Simulation summary

a (110)-oriented Ni2CoMnB2 surface (#42) (thickness t = 5.4 Å) was studied in GGA-PBEsol, where its surface energy γ equals 2.81 J m⁻².
Within PBE+D3(BJ), Hf2ZrSSe5 (P3m1) is found to have a unit-cell edge length a of 3.707 angstrom and a lattice constant c of 18.06 angstrom.
Within GGA-PBEsol, In at the Mo position in 2H-molybdenum disulphide (site fraction 1/8) (remark: doubtful) is found to have a M_tot per cell of 0.000 Bohr magnetons and a maximum site-projected spin moment of 0.000 Bohr magnetons.
A neutral native Pb interstitial in Sn2Pb5S4Se3 (#5) (28 atoms per supercell, pure elements as reference) was studied in GGA-PBEsol, where its E_f equals 2.26 eV.
Tl at the Cs position in KCsF2 (#123) (site fraction 1/8) was studied in LDA (remark: doubtful: it includes the strain energy of another functional's geometry), where its ΔE_sub equals 2.20 eV.
NiSiAs (#216) was studied in GGA-PBEsol, where its electronic DOS in a window of about ±0.2 eV centered on the Fermi energy equals 0.580 states/eV per atom and its average v_F equals 5.809 10⁵ m/s.
Within Stillinger-Weber (force field), Hg5Se4Te (I-4m2) is found to have a shear modulus (VRH average) of 17.22 GPa, a Hill-averaged Young's modulus of 46.23 GPa, a C11 of 72.14 GPa, a C12 of 32.71 GPa, a C13 of 40.80 GPa and a C33 of 67.12 GPa.
Within GGA-PBE, S at the Sb position (next to 2 Al, 1 Ga and 1 In) in Al2GaInAs2Sb2 (#6) ((001) biaxial strain ε_∥ = +1.2% (ordered-cell indexing), 25% S) is found to have a unit-cell edge length a of 7.404 angstrom, a lattice constant b of 4.358 angstrom, a lattice constant c of 7.550 angstrom, an average distance from the dopant site to its 4 nearest neighbors of 2.621 angstrom and a relative variation of the volume per atom of -0.745 %.
Within AM05, γ-molybdenum monocarbide is found to have an electronic DOS in a window of about ±0.2 eV centered on the Fermi energy of 0.216 states/eV per atom and an average v_F of 5.540 10⁵ m/s.
Within GGA-PBEsol, diamond cubic Si (Fd-3m) is found to have a unit-cell edge length a of 5.431 angstrom, a D_calc of 2.329 g/cc, an average nearest-neighbor distance of 2.352 angstrom and a d_min (non-H atoms only) of 2.352 angstrom. When Si (Fd-3m) is measured, a = 5.43 Å (298 K) and the density is 2.3 g/cm³ (bulk).
Within GGA-PBEsol, a (10-10)-oriented hexagonal close-packed zinc surface (thickness t = 9.0 Å) (remark: doubtful) is found to have an electronic DOS in a window of about ±0.4 eV centered on the Fermi energy of 0.308 states/eV per atom.
Within PW91, a (010)-oriented PtCoSi2 surface (#26) (thickness t = 5.9 Å) (remark: doubtful: it includes the strain energy of another functional's geometry) is found to have a surface energy γ of 1.98 J m⁻².
Within LDA, a sheet of NbMoS3Se (Cm) (2 layers) is found to have an electronic DOS in a window of about ±0.2 eV centered on the Fermi energy of 0.491 states/eV per atom.
Within revTPSS, Hf2Ti4SiGeO16 (I222) (remark: doubtful) is found to have a CBM effective mass of 0.91 m_e.
A sheet of Sb2S3 (C2/m) (2 layers) was studied in r2SCAN+rVV10, where its theoretical lowest direct band-gap energy E_dir equals 1.313 eV. Measurements on bulk Sb2S3 (Pnma) find a smallest direct gap of 1.72 eV (single crystal, direct, optical absorption).
The (11-20) surface of TaNbC2 (R-3m) (6.3 Å film) was studied in LDA, where its electronic DOS in a window of about ±0.2 eV centered on the Fermi energy equals 0.416 states/eV per atom.
The (100) surface of Li2GeO3 (Cmc21) (14.4 Å film) was studied in PBE+D3 (remark: doubtful: it includes the strain energy of another functional's geometry), where its surface energy γ equals 0.86 J m⁻².
Within LDA, a (10-10)-oriented Pb2SnSeTe2 surface (#164) (thickness t = 15.4 Å) is found to have a VBM depth below vacuum of 4.61 eV.
Within GGA-PBE, a sheet of Bi2Se3 is found to have a unit-cell edge length a of 4.179 angstrom and a distance between the outermost atomic planes of 7.040 angstrom.
Within LDA, neutral interstitial H in TaSSe (#186) (simulation box of 24 atoms) is found to have an electronic DOS in a window of about ±0.4 eV centered on the Fermi energy of 0.535 states/eV per atom.
a (001)-oriented rock-salt lithium chloride surface (#225) (thickness t = 10.3 Å) was studied in GGA-PBEsol, where its electron affinity (EA) equals 1.15 eV.
A neutral Mg-site vacancy in ScMgB4 (#47) (simulation box of 24 atoms) was studied in GGA-PBE, where its electronic DOS in a window of about ±0.4 eV centered on the Fermi energy equals 0.208 states/eV per atom.
Within r²SCAN, HgCdSeTe (#25) is found to have a theoretical HOMO-LUMO gap of 0.085 eV.
Within PET-MAD-S 1.6 (machine-learned potential), the (001) surface of PdAu2 (I4/mmm) (17.8 Å film) is found to have a surface energy γ of 1.08 J m⁻².